Calculated properties

According to r2SCAN meta-GGA, Sr₂CuPtO₆ in I4/m has a Cu magnetic moment of 0.80 μ_B and a Pt magnetic moment of 0.50 μ_B. At the r2SCAN meta-GGA level, Ba₃CaRh₂O₉ in C2/c shows a Rh magnetic moment of 0.88 μ_B. At the r2SCAN meta-GGA level, Sc₃ZrCo₈ in R3m shows a Zr magnetic moment of -0.44 μ_B. At the r2SCAN meta-GGA level, SrNiUSe₃ in Cmcm shows a Ni magnetic moment of -0.42 μ_B and a U magnetic moment of 2.22 μ_B.